* intermetallic LaAg<sub>2</sub>Al<sub>2</sub> (Cmme), substitutional platinum on the silver site (Pt<sub>Ag</sub>) (4-fold site), 1 out of 12: HSE06 substitution energy E<sub>sub</sub> -1.9 eV
* 2H-ScCuO<sub>2</sub> (P6<sub>3</sub>/mmc), substitutional iridium on the scandium site (Ir<sub>Sc</sub>), 1 out of 8: MS-PBEl (remark: doubtful: it includes the strain energy of another functional's geometry) substitution energy E<sub>sub</sub> 8.6 eV